triclinic MgHg2PbTeS3 (No. 1) was studied in PET-MAD-S 1.6 (machine-learned potential) (remark: doubtful: the cell and its end members may not have kept one structure), where its alloy formation enthalpy from the I-4 parent compounds PbHg2MgTe4 and PbHg2MgS4 equals -11.63 meV/atom.